Calculated properties

According to DFT (r2SCAN), an O atom (neighbours Ga at 1.82 Å (which has 4 O), Zn at 1.92 Å (4 O), Zn at 2.01 Å (4 O); 3.04 Å from the defect) at an O vacancy holding two H (charge 0; as two H on metals; the missing O was bonded to 1 Ga and 3 Zn; nearest metals Zn at 1.7 Å, Zn at 1.9 Å, Zn at 2.5 Å, Ga at 3.1 Å and In at 3.4 Å) in InGaZnO4 with an amorphous structure (remark: such values missed their lab check; a learned potential made the glass) has a ¹⁷O quadrupole coupling constant (C_Q) of 4.89 MHz and a quadrupolar asymmetry of 0.81.